Compound  Space group  System  Method  Result  expt.
rhombohedral ZrWC2  R-3m  point defect Nb_{Zr}, 1 out of 7  DFT (PBEsol)  lattice parameter a 3.163 angstrom; lattice constant c 15.49 angstrom; average bond length at the dopant site (6 nearest neighbors) 2.258 angstrom; change in average atomic volume -0.911 %  -
Li2MgMnPd4  R-3m  In substituting for Pd (next to 4 Li, 1 Mg, 3 Mn and 6 Pd), 25% In  DFT (PBEsol)  lattice parameter a 4.369 angstrom; lattice constant c 21.64 angstrom; average bond length at the dopant site (14 nearest neighbors) 2.872 angstrom; change in average atomic volume 7.409 %  -
monoclinic ordered Cd0.75Hg0.25Te  Pm  -  DFT (PBEsol)  lattice parameter a 7.530 angstrom; lattice parameter b 4.597 angstrom; lattice constant c 7.937 angstrom  -
bcc wolfram  -  -  DFT (PBE)  lattice parameter a 3.183 angstrom; density ρ 18.94 g/cm3; mean nearest-neighbor separation 2.756 angstrom; average bond length from W to its 8 closest atoms 2.756 angstrom  a = 3.16 Å (bcc, 298 K), density 19.3 g/cm³ (cubic)
IrCo3Si4  R3  -  r2SCAN meta-GGA  lattice parameter a 6.340 angstrom; lattice constant c 7.793 angstrom  -
cubic HfRh3  Pm-3m  -  r2SCAN meta-GGA  lattice parameter a 3.913 angstrom  a = 3.912 Å (Cu3Au type)
tetragonal Ti2WAl9  P4/mmm  point defect Ga_{Al} (site 3 of 4), 1 out of 18  DFT (PBEsol)  lattice parameter a 3.965 angstrom; lattice constant c 11.65 angstrom; average bond length at the dopant site (12 nearest neighbors) 2.800 angstrom; change in average atomic volume -0.174 %  -
tetragonal Mn3Fe3GaAs  P-4m2  -  DFT (PBEsol)  lattice parameter a 3.589 angstrom; lattice constant c 7.229 angstrom; density ρ 8.507 g/cm3; mean nearest-neighbor separation 2.536 angstrom; average bond length from As to its 12 closest atoms 2.539 angstrom  -